DFT results

## solid Rh(C15H21Si) (C15H21Si has SMILES CC1=C(C)C(C[Si](C)(C)c2ccc[cH-]2)=C1C), molecular solid, P-1, 4 f.u. per primitive cell, assumed isostructural with the cobalt analogue
rev-vdW-DF2 results
mean distance between bonded rhodium and carbon atoms: 2.181 Å
shortest intermolecular C···H distance: 2.52 Å
shortest intermolecular Si···H distance: 3.22 Å
shortest intermolecular d(H···H): 2.25 Å
shortest intermolecular Rh···C distance: 3.99 Å